DFT results

Formula  Space group  Theory  Result
CsCl-type CuSc  -  PBEsol  near-Fermi-level density of states (DOS, window half-width ≈ 0.2 eV) 0.675 states/eV per atom; average band velocity magnitude at E<sub>F</sub> 4.899 10⁵ m/s
IrZrSr2O6  No. 12  AM05  near-Fermi-level density of states (DOS, window half-width ≈ 0.2 eV) 0.532 states/eV per atom; DOS spin polarization near E<sub>F</sub> -15.30 %; maximum local spin moment 0.271 μB
ScPtCuSn  F-43m  HSE12s  near-Fermi-level density of states (DOS, window half-width ≈ 0.2 eV) 0.225 states/eV per atom; average band velocity magnitude at E<sub>F</sub> 6.228 10⁵ m/s
YGa<sub>2</sub>  P6/mmm  PBEsol  near-Fermi-level density of states (DOS, window half-width ≈ 0.2 eV) 0.414 states/eV per atom; average band velocity magnitude at E<sub>F</sub> 6.365 10⁵ m/s